Calculated properties

r2SCAN+rVV10 gives O1 P1 Sb1 Sr4 [I4mm] an average self-force constant of Sr of 81 N/m, an average self-force constant of Sb of 72 N/m, an average self-force constant of P of 62 N/m and an average self-force constant of O of 114 N/m.

DFT (r2SCAN) gives gamma-Li$_{2}$BeSiO$_{4}$ an average self-force constant of Li of 82 N/m, an average self-force constant of Be of 251 N/m, an average self-force constant of Si of 768 N/m and an average self-force constant of O of 323 N/m.

DFT (r2SCAN) gives cubic Ti$_{2}$C an average self-force constant of Ti of 231 N/m and an average self-force constant of C of 266 N/m.

r2SCAN+U gives Ni1 O6 U2 [P321] an average self-force constant of Ni of 174 N/m, an average self-force constant of U of 427 N/m and an average self-force constant of O of 152 N/m.

r2SCAN+U gives NiTe6O13 [R-3] an average self-force constant of Ni of 144 N/m, an average self-force constant of Te of 391 N/m and an average self-force constant of O of 195 N/m.

r2SCAN+rVV10 predicts that 2H-MoSeS has an average self-force constant of Mo of 383 N/m, an average self-force constant of Se of 196 N/m and an average self-force constant of S of 199 N/m.

r2SCAN+rVV10 gives Cs2CeBr4Cl2 [C2/m] an average self-force constant of Cs of 20 N/m, an average self-force constant of Ce of 210 N/m, an average self-force constant of Br of 50 N/m and an average self-force constant of Cl of 52 N/m.

r2SCAN+U gives Mg1 Mn2 O8 P2 [P$\bar{1}$] an average self-force constant of Mg of 164 N/m, an average self-force constant of Mn of 144 N/m, an average self-force constant of P of 1007 N/m and an average self-force constant of O of 336 N/m.